Si3H, neutral V(Si) (site 3 of 3) in a sheet, simulation box of 32 atoms
functional: DFT-PBEsol
work function: 4.69 eV

MgLa6In (No. 8), (010)-oriented surface, 5.6 Å slab
functional: DFT-PBE
work function: 2.87 eV

Cd4S3Te (R-3m), (11-20) surface, 9.7 Å film
functional: AM05
remark: doubtful
work function: 4.79 eV

B20 manganese monosilicide (No. 198), (001)-oriented surface, 8.9 Å slab
functional: WC
work function: 4.34 eV